Q: What does r2SCAN give for interstitial H in amorphous InGaZnO4 (cooled at 3 K/ps) (charge -1, as a hydroxyl whose O is bonded to In at 2.08 Å, In at 2.16 Å, with the next O 1.8 Å from H) (remark: a learned potential made the glass; this method's wavenumbers just missed their lab check)?
A: The harmonic ν(O-H) is 3356 1/cm, the O–H distance is 0.981 Å and the Bader atomic charge of H is 0.60 e.